Calculated properties

According to ωB97X-D3(BJ), the gas-phase oxidative addition RhCp(CO) + H2O → RhHCp(OH)(CO) has an entropy change from separated reactants to the transition state on the singlet potential energy surface at 298 K and 1 bar of -155.2 J/(mol K) and a zero-point energy correction to the activation enthalpy from separated reactants (singlet pathway) of 1.6 kJ/mol.
According to ωB97X-D3(BJ), the silylation channel of the gas-phase ScCl3 + Si2H6 reaction leading to Sc(SiH3)Cl2 + SiH3Cl has an entropy change from separated reactants to the transition state on the singlet potential energy surface at 298 K and 1 bar of -159.8 J/(mol K) and a zero-point energy correction to the activation enthalpy from separated reactants (singlet pathway) of 4.7 kJ/mol.